Computed values

Compound	Space group	Case	measured	Theory	Remark	Result
Mn5Pt4Au	P4/mmm	spins alternating (100) planes	-	r2SCAN meta-GGA	-	density of states within about 0.4 eV of the Fermi level 0.301 states/eV per atom; largest spin moment on one atom 4.149 μB; energy relative to the ferromagnetic start -126.7 meV per Mn atom
BaYNaSe3	Cmcm	-	-	DFT (PBEsol)	-	volume 27.2 Å³/atom
YPd	Cmcm	-	YPd (phase not stated): formation enthalpy = -190 kJ/mol (298 K, high temperature calorimetry)	PET-MAD-S 1.6 (machine-learned potential)	-	energy of formation -0.94 eV/atom
Ce2HfO6	P-3m1	-3% uniaxial strain along [0001], other dimensions held	-	DFT-LDA	doubtful	mean electron mass 3.56 m_e
ReNiSn	P-43m	at 20 GPa	-	PBEsol+DMFT	-	largest lasting moment of a d shell in the paramagnet 0.047 μB; largest instantaneous moment of a d shell 1.007 μB; mass enhancement of the quasiparticles 1.065
PbHg2SeTe2	I4/mmm	-	-	DFT (PBEsol)	-	bulk modulus 54 GPa
LaYTi2O6	P4/mmm	on the lattice of LaYSc2O6	-	r2SCAN meta-GGA	-	mean distance to the nearest neighbour 2.166 Å; mean distance from the Ti site to its 6 nearest neighbours 2.013 Å
Fe2Ru5Si	Pbam	-	-	DFT (PBEsol)	not the ground state	energy of formation -0.08 eV/atom
Cu2SiSe3	Cc	-	-	AM05	doubtful: it includes the strain energy of another functional's geometry	energy relative to the Imm2 order -5.955 meV/atom
CaZr4N5	I4/m	-	-	r2SCAN meta-GGA	-	energy of formation -1.86 eV/atom
Zr2WSi2	P4/mbm	-	-	MACE-MPA-0 (machine-learned potential)	-	shear modulus (Hill average) 100.5 GPa; Young's modulus (Hill average) 252.9 GPa; elastic constant C11 268.9 GPa; elastic constant C12 153.6 GPa; elastic constant C13 117.7 GPa; elastic constant C33 261.8 GPa
AlB4N5	I-4m2	-	-	DFT (PBEsol)	-	mean electron mass 0.50 m_e